When IrF6 adsorbed on Ir(111) with a precoverage of 4.8 C2H5 nm⁻² (1.03 nm² cell) is calculated with optB88-vdW//rev-vdW-DF2 (remark: the same calculation in rev-vdW-DF2 missed its lab check on clean surfaces), the E_ads (negative if bound) is -2.50 eV and the adsorption energy difference from the bare surface (positive if weaker) is 0.03 eV.
When Ni(EtCp)2 adsorbed on Al/Ni-terminated NiAl(110) precovered with 11.0 H per nm² (1.64 nm² cell) is calculated with r2SCAN+rVV10//rev-vdW-DF2 (remark: the same calculation in rev-vdW-DF2 missed its lab check on clean surfaces), the E_ads (negative if bound) is -0.90 eV and the adsorption energy difference from the bare surface (positive if weaker) is 0.13 eV.
When SiH(CH3)3 adsorbed on Ru(0001) precovered with 9.8 O per nm² (1.02 nm² cell) is calculated with optB88-vdW//rev-vdW-DF2 (remark: the same calculation in rev-vdW-DF2 missed its lab check on clean surfaces), the E_ads (negative if bound) is -1.46 eV.
We ran r2SCAN+rVV10 on TaCl5 on fluorinated cubic bixbyite In2O3(111) with F_br at 3.4 nm⁻² (coverage 0.56 per nm², intact) (remark: not checked against measurements; a bond of the surface opens) and found that its adsorption energy E_ads (negative = exothermic) is -2.27 eV.
When Hf(NMe2)4 adsorbed on hydroxylated tetragonal SrTiO3(001), SrO-ended, with 3.3 OH that bridge two Sr and 3.3 lattice OH per nm² (coverage 0.83 per nm², intact) is calculated with r2SCAN+rVV10 (remark: not checked against measurements; the real surface's reconstruction is left out; the surface is metastable, as it has a lower form; a bond of the surface opens), the adsorption energy E_ads (negative = exothermic) is -2.10 eV.
We ran RPBE//rev-vdW-DF2 on NH3 adsorbed on Rh(111) with a precoverage of 3.0 PF3 nm⁻² (1.01 nm² cell) (remark: the same calculation in rev-vdW-DF2 missed its lab check on clean surfaces) and found that its E_ads (negative if bound) is -0.67 eV and its adsorption energy difference from the bare surface (positive if weaker) is -0.08 eV.
When Co(Me-amd)2 adsorbed on Si-terminated CoSi2(111) precovered with 5.4 CH3 per nm² (1.49 nm² cell, Me-amd: N,N'-dimethylacetamidinate) is calculated with optB88-vdW//rev-vdW-DF2 (remark: the same calculation in rev-vdW-DF2 missed its lab check on clean surfaces; the surface itself rearranges; an adsorbed state may be short-lived), the E_ads (negative if bound) is -2.96 eV and the adsorption energy difference from the bare surface (positive if weaker) is 1.13 eV.
We ran HSE06-D3//r2SCAN+rVV10 on MoO2Cl2 on H-covered GaN(0001) where H occupies 3/4 of the top-layer Ga atoms (coverage 0.95 per nm², intact) (remark: not checked against measurements; the slab has an unscreened polarization field; at best metastable, as a reacted form is lower in r2SCAN+rVV10; a bond of the surface opens) and found that its adsorption energy E_ads (negative = exothermic) is -1.91 eV.
When C2H4 adsorbed on fluorinated bixbyite Y2O3(111), with 3.1 bridging F per nm² (coverage 0.52 per nm², intact) is calculated with rev-vdW-DF2//r2SCAN+rVV10 (remark: not checked against measurements), the adsorption energy E_ads (negative = exothermic) is -0.48 eV.
When ZrCl4 adsorbed on bare 4H-SiC(11-20) (coverage 0.93 per nm², intact) is calculated with RPBE-D3//r2SCAN+rVV10 (remark: the same calculation in r2SCAN+rVV10 missed its lab check), the adsorption energy E_ads (negative = exothermic) is -2.75 eV.
We ran rev-vdW-DF2 on the NbI5 adsorbate on the Si termination of NbSi2(10-12) with an existing N(CH3)2 adlayer (3.3 N(CH3)2 nm⁻²) (1.53 nm² cell) (remark: this method missed its lab check on clean surfaces; the search may have missed a lower arrangement of the layer) and found that its E_ads (negative if bound) is -2.67 eV.
When BF3/Si0.5Ge0.5(100) with OH bonded to the dimer Si and H bonded to the dimer Ge, alternating from side to side along the row (coverage 0.82 per nm², intact) is calculated with RPBE-D3//r2SCAN+rVV10 (remark: not checked against measurements; one random arrangement of the alloy), the adsorption energy E_ads (negative = exothermic) is -0.54 eV.
We ran RPBE//rev-vdW-DF2 on MoO2(acac)2 adsorbed on Mo(321) precovered with 1.2 acac per nm² (1.67 nm² cell, acac: acetylacetonate) (remark: the same calculation in rev-vdW-DF2 missed its lab check on clean surfaces) and found that its E_ads (negative if bound) is -2.24 eV.
We ran HSE06-D3//r2SCAN+rVV10 on EtSH adsorbed on bare β-Si3N4(10-10) (coverage 0.76 per nm², intact) (remark: not checked against measurements) and found that its adsorption energy E_ads (negative = exothermic) is -1.95 eV.
We ran RPBE-D3//r2SCAN+rVV10 on CH4 adsorbed on α-cristobalite SiO2(101) with 4.9 NH2 per nm² (coverage 0.61 per nm², intact) (remark: not checked against measurements; the surface is metastable, as it has a lower form) and found that its adsorption energy E_ads (negative = exothermic) is -0.22 eV.
We ran RPBE on the CO/IrO2(110) adsorption system with a bare substrate (coverage 0.83 per nm², intact) (remark: the same calculation in r2SCAN+rVV10 missed its lab check; the thin slab distorts) and found that its adsorption energy E_ads (negative = exothermic) is -1.98 eV.